DFT results

PBEsol+DMFT gives inverse Heusler Fe$_2$CoAl a maximum dynamically screened moment of a d shell in the paramagnetic state of 2.327 Bohr magnetons and a largest unscreened (instantaneous) d-shell local moment of 2.611 Bohr magnetons. r2SCAN+rVV10 gives Se1 Sn2 Te5 Ti1 in No. 8 (remark: doubtful: it includes the strain energy of another functional's geometry) a ΔH$_f$ of -0.37 eV per atom. PBEsol predicts that LiAgCu16 in C2/m has an electronic DOS in a window of about ±0.4 eV centered on the Fermi energy of 0.299 states/eV per atom, a shear modulus (VRH average) of 52.04 GPa, a VRH-averaged elastic modulus E of 139.8 GPa, a maximum zone-centre phonon frequency ω$_{max}$ of the modelled cell of 425.0 1/cm, a mixing energy relative to LiCu$_8$ and AgCu$_8$ in the I4/mmm structure of 2.090 meV/atom and a ν$_{VRH}$ of 0.344. BLYP gives $\mathrm{Ag_{Pt}}$ in In1 La1 Pd1 Pt1 in No. 187 (1 in 8) an electronic DOS in a window of about ±0.4 eV centered on the Fermi energy of 0.519 states/eV per atom. r²SCAN predicts that Ag3 Si1 Te4 in No. 31 has a volume of 30.4 Å3/atom. HSEsol gives the (001) surface of Ag1 B1 S2 in No. 15 (9.2 Å film) a calculated band gap of 2.71 eV. HSE12 gives the (11$\bar{2}$0) surface of Ag1 Cl5 Na4 in No. 166 (4.0 Å film) a calculated band gap of 4.81 eV. HSE06 gives the (100) surface of MnNi3 in I4/mmm (8.8 Å film) (remark: doubtful) an E$_{vac}$ − E$_F$ of 4.31 eV. PBEsol predicts that Nb substituting for W in TiWO5 in Pmm2 (25% Nb) has an electronic DOS in a window of about ±0.4 eV centered on the Fermi energy of 0.234 states/eV per atom. r²SCAN predicts that neutral $\mathrm{V_{Ti}}$ in Co2 Ni1 Ti1 in No. 123 (32-atom cell) (remark: doubtful) has an electronic DOS in a window of about ±0.4 eV centered on the Fermi energy of 0.599 states/eV per atom, an electron spin polarization in an energy window around E$_F$ of -82.84 %, a total spin magnetic moment of the cell of 18 Bohr magnetons and a highest spin moment of any atom of 1.607 Bohr magnetons. MS-B86bl predicts that the (001) surface of Cu1 Nb1 Te2 in No. 11 (13.8 Å film) (remark: doubtful: it includes the strain energy of another functional's geometry) has a γ$_{surf}$ of 0.44 J/m^2. PBEsol predicts that In substituting for Zn (site 2 of 2) in ScZn2BiO6 in R3 (1 in 8) has a calculated largest energy gap near the Fermi level of 2.278 eV and a calculated energy gap between occupied and unoccupied states of 0.000 eV. PBEsol gives the (11$\bar{2}$0) surface of Bi1 Ir2 O6 in No. 162 (5.3 Å film) (remark: not the ground state) an electronic DOS in a window of about ±0.2 eV centered on the Fermi energy of 0.729 states/eV per atom and a highest spin moment of any atom of 0.000 Bohr magnetons. LDA predicts that B2 Fe5 Si1 in No. 140 has an electronic DOS in a window of about ±0.4 eV centered on the Fermi energy of 1.041 states/eV per atom, an electron spin polarization in an energy window around E$_F$ of -40.90 % and a highest spin moment of any atom of 1.830 Bohr magnetons. HSEsol predicts that MoRh3Zn2 in P4/mmm has an electronic DOS in a window of about ±0.2 eV centered on the Fermi energy of 0.448 states/eV per atom. vdW-DF3-opt2 gives C1 Nb1 Ta3 in No. 12 a calculated band gap of 0.00 eV.